DFT results

Calculations on a W atom (in F5W; bonded to 5 F, and to O of the surface) of the adsorbed product of the step WF6 → WF5* + F* on bare wurtzite ZnO(10-10) (coverage 0.75 per nm²) with r²SCAN ΔSCF on r²SCAN+rVV10 geometries (remark: not checked against measurements; the product may have lower forms; less sure for a transition metal in a compound) yield an initial-state term of ΔE$_{B}$(W 4f7/2) relative to W attached to 6 F in WF$_{6}$ gas of -1.23 eV.